First-principles data

r2SCAN gives La2Pt6ZnB [R-3m] a resistivity × MFP, worst axis of 39.1 ×10⁻¹⁶ Ω m².
r2SCAN predicts that Ca4Au5Zn3 [Pm] has a resistivity × MFP, worst axis of 18.2 ×10⁻¹⁶ Ω m².
r2SCAN+U predicts that Pu<sub>2</sub>HBr<sub>3</sub> [C2/m, No. 12] has a resistivity × MFP, worst axis of 714 ×10⁻¹⁶ Ω m² and a transport spin polarisation of 100 %.
r2SCAN predicts that GaAu<sub>4</sub>Cu<sub>3</sub> [Cmmm, No. 65] has a resistivity × MFP, worst axis of 16.5 ×10⁻¹⁶ Ω m².
r2SCAN predicts that GaIr<sub>4</sub>MgSc<sub>2</sub> [P4/mmm, No. 123] has a resistivity × MFP, worst axis of 13.9 ×10⁻¹⁶ Ω m².
r2SCAN predicts that Rh<sub>3</sub>NbTi<sub>2</sub> [P4/mmm, No. 123] has a resistivity × MFP, worst axis of 13.9 ×10⁻¹⁶ Ω m².
r2SCAN predicts that MnRh2Ir5 [I4/mmm] has a resistivity × MFP, worst axis of 10.6 ×10⁻¹⁶ Ω m² and a transport spin polarisation of 18 %.
r2SCAN gives Ga<sub>2</sub>CrTi<sub>8</sub> [Immm, No. 71] a resistivity × MFP, worst axis of 42.7 ×10⁻¹⁶ Ω m².
r2SCAN predicts that Al<sub>2</sub>Au<sub>3</sub>Sr [Cmcm, No. 63] has a resistivity × MFP, worst axis of 23.9 ×10⁻¹⁶ Ω m².
r2SCAN gives Li3NpSn2S6 [C2/m] a resistivity × MFP, worst axis of 97.8 ×10⁻¹⁶ Ω m².
r2SCAN gives NbTi<sub>4</sub>B<sub>6</sub> [Cmmm, No. 65] a resistivity × MFP, worst axis of 24.6 ×10⁻¹⁶ Ω m².
r2SCAN predicts that PdIr<sub>3</sub>Y<sub>2</sub>Si<sub>4</sub> [P-4m2, No. 115] has a resistivity × MFP, worst axis of 47.7 ×10⁻¹⁶ Ω m².
r2SCAN gives Al<sub>2</sub>GaRh<sub>5</sub> [Pbam, No. 55] a resistivity × MFP, worst axis of 26.3 ×10⁻¹⁶ Ω m².
r2SCAN+rVV10 predicts that Y<sub>5</sub>SbAs<sub>4</sub> [I4/m, No. 87] has a resistivity × MFP, worst axis of 86.5 ×10⁻¹⁶ Ω m².
r2SCAN+rVV10 gives Ta<sub>2</sub>CoSe<sub>5</sub> [Cmcm, No. 63] a resistivity × MFP, worst axis of 443 ×10⁻¹⁶ Ω m² and a transport spin polarisation of 10 %.
r2SCAN gives IrRu<sub>2</sub>Fe [Pnma, No. 62] a resistivity × MFP, worst axis of 17.7 ×10⁻¹⁶ Ω m².
r2SCAN gives Ga<sub>2</sub>Zn<sub>2</sub>MgBa [P-3m1, No. 164] a resistivity × MFP, worst axis of 20.3 ×10⁻¹⁶ Ω m².
r2SCAN gives Ti<sub>4</sub>Sc<sub>2</sub>Ge<sub>3</sub>N<sub>3</sub> [C2/c, No. 15] a resistivity × MFP, worst axis of 29.8 ×10⁻¹⁶ Ω m².
r2SCAN gives Ga<sub>3</sub>ZnPt<sub>12</sub> [P4/mmm, No. 123] a resistivity × MFP, worst axis of 12.7 ×10⁻¹⁶ Ω m².
r2SCAN gives NbTiCa<sub>2</sub>N<sub>4</sub> [P2/m, No. 10] a resistivity × MFP, worst axis of 19.0 ×10⁻¹⁶ Ω m².
r2SCAN predicts that CaPdAuGe2 [I-4m2] has a resistivity × MFP, worst axis of 14.1 ×10⁻¹⁶ Ω m².
r2SCAN predicts that MoV<sub>2</sub>Ti<sub>2</sub> [C2/m, No. 12] has a resistivity × MFP, worst axis of 16.4 ×10⁻¹⁶ Ω m².
r2SCAN predicts that LiPa2PuS4 [P2/m] has a resistivity × MFP, worst axis of 82.3 ×10⁻¹⁶ Ω m² and a transport spin polarisation of 63 %.
r2SCAN predicts that Sc4Rh2Pd3 [P-3m1] has a resistivity × MFP, worst axis of 17.6 ×10⁻¹⁶ Ω m².